Calculated properties

With PET-OMat-S (machine-learned potential), we obtain for NaTiSSe [Pmm2] (+2% biaxial strain in the (001) plane) a cell volume per atom of 27 A^3/atom. With GFN1-xTB (tight binding), we obtain for AlB5N6 [P-62m] (-3% uniaxial strain along [1-100]) (remark: doubtful) a CBM effective mass of 1.21 m₀. With MACE-MPA-0 (machine-learned potential), we obtain for LuInGa2O6 [P-3m1] a cell volume per atom of 12 A^3/atom. Calculations on KBiHf2O6 [I-42m] with PBEsol (remark: doubtful) yield a direction-averaged hole mass mh (harmonic mean) of 1.531 m₀. Calculations on FeCoB [Ima2] (-0.75% biaxial strain in the (001) plane) with MACE-MPA-0 (machine-learned potential) yield an E_strained − E_unstrained of 1.524 meV per atom and an avg. in-plane stress (+ = tension) of -3.748 GPa. With r²SCAN, we obtain for ordered CuIn0.5Al0.5O2 [P-3m1] (+2.4% uniaxial strain along [1-100]) an E_strained − E_unstrained of 3.214 meV per atom and a uniaxial stress σ (positive in tension) of 3.574 GPa. Calculations on MgSnSeTe [P-6m2] (at 1 GPa) with rev-vdW-DF2 yield a computed band gap of 0.0 eV. With PBE, we obtain for Sc5N4P [I4/m] (+0.75% biaxial strain in the (001) plane) a cell volume per atom of 13 A^3/atom. With PBEsol, we obtain for PbTi2SnO6 [P4/mmm] (at 1.5 GPa) a computed Eg^dir of 1.206 eV. Calculations on InGaSb2 [R-3m] with PBEsol yield an E_f of 0.0 eV/atom. Calculations on SrHfSb6 [Cm] (at 6 GPa) with RPBE yield a near-Fermi-level density of states (DOS, window half-width ≈ 0.2 eV) of 0.429 states/eV per atom. With GFN1-xTB (tight binding), we obtain for Ga4Al2P5Sb [Cm] (-0.8% biaxial strain in the (010) plane) an E_strained − E_unstrained of 1.272 meV per atom and an avg. in-plane stress (+ = tension) of -1.124 GPa.